Simulation summary

compound; system; theory; remark; standard reduction potential vs SHE [V]
the aqueous half-reaction [TiCl5(H2O)]⁻ + e⁻ ⇌ [TiCl5(H2O)]²⁻; -; r2SCAN-D4/SMD//B3LYP-D4 with no outer waters and a literature proton hydration energy; "the same calculation in ωB97M-V/SMD missed its lab check; the method's mean absolute error on like measurements is 0.26 V"; -0.50
aqueous half-reaction [WOF(OH)3]⁻ + H2O + e⁻ ⇌ [WF(OH)5]²⁻; -; ωB97M-V/C-PCM//B3LYP-D4 with no outer waters and a literature proton hydration energy; the same calculation in ωB97M-V/SMD missed its lab check; -1.95
single-electron reduction of the dication [TiF₂(H₂O)₄]²⁺ to the monocation [TiF₂(H₂O)₄]⁺ in aqueous solution; -; r2SCAN-D4/SMD//B3LYP-D4 with 12 explicit outer waters; the method's mean absolute error on like measurements is 0.30 V; -0.13
[NiF₄(H₂O)₂]¹⁻/²⁻ couple in aqueous solution; -; ωB97M-V/SMD//B3LYP-D4 with no outer waters and a literature proton hydration energy; "this method missed its lab check; the method's mean absolute error on like measurements is 0.49 V; a species may have a lower form"; 1.59
reduction of [PtCl(OH)₃(H₂O)₂] to [PtCl(OH)₃]²⁻ in aqueous solution, taking up 2 e⁻ and releasing 2 H₂O; -; ωB97M-V/C-PCM//B3LYP-D4 with no outer waters and a literature proton hydration energy; the same calculation in ωB97M-V/SMD missed its lab check; 0.59
aqueous [Cu(C₂H₆O₂)(H₂O)₅]²⁺/[Cu(C₂H₆O₂)(H₂O)₂]⁺ couple with release of 3 H₂O; ligand, in any protonation state: ethylene glycol; r2SCAN-D4/SMD//B3LYP-D4 with 12 explicit outer waters; "the method's mean absolute error on like measurements is 0.30 V; a species often fell apart among outer waters"; 0.13
electrode reaction [WO₂Cl₂(H₂O)₂](aq) + e⁻ → [WOCl₂(OH)₂(H₂O)]⁻(aq); -; PBE0-D3(BJ)/SMD//B3LYP-D4 with no outer waters and a literature proton hydration energy; "the same calculation in ωB97M-V/SMD missed its lab check; the method's mean absolute error on like measurements is 0.38 V"; -0.08
reduction [WOF₃(OH)(H₂O)]⁻ + H⁺ + e⁻ = [WF₃(OH)₂(H₂O)]⁻ in aqueous solution; -; PBE0-D3(BJ)/SMD//B3LYP-D4 with no outer waters; "the same calculation in ωB97M-V/SMD missed its lab check; the method's mean absolute error on like measurements is 0.38 V; a species may have a lower form"; -1.06